Calculated properties

AlN(0001) with its top Al layer fully capped by OH and H2O in a 3:1 ratio, B atom (bonded to 3 Cl, and to O of the surface) of intact adsorbed BCl3, surface coverage 1.00 nm⁻²; HSE06 ΔSCF on r²SCAN+rVV10 geometries (remark: not checked against measurements; the slab has an unscreened polarization field; the surface is metastable, as it has a lower form; a bond of the surface opens); shift in B 1s core ionisation energy relative to boron attached to 3 Cl in BCl3 gas -2.52 eV
cobalt silicide (CoSi) in P213, freestanding (111) thin film (t = 0.76 nm), top surface Co-terminated (cut 0.71 Å above the next Si layer), bottom surface different, 12 atomic layers, ordered O coverage of 3 nm⁻² on top only, 300 K, I ∥ [10-1], atomic-sphere projected; r2SCAN (remark: magnetic here, unlike the bulk, perhaps spuriously; functionals differ widely on its moments; very sensitive to the Fermi level); relative contribution of atomic layer 6 from the top (silicon) to the ballistic conductance 2.4 %; relative contribution of atomic layer 7 from the top (cobalt) to the ballistic conductance 21.6 %; relative contribution of atomic layer 8 from the top (silicon) to the ballistic conductance 1.1 %; relative contribution of atomic layer 9 from the top (cobalt) to the ballistic conductance 5.7 %; relative contribution of atomic layer 10 from the top (silicon) to the ballistic conductance 3.9 %; relative contribution of atomic layer 11 from the top (cobalt) to the ballistic conductance 28.2 %